Computed values

monoclinic Zn₃In₂Si₃N₈ (space group Pm, no. 6) | GGA-PBEsol | electron band mass 0.22 m_e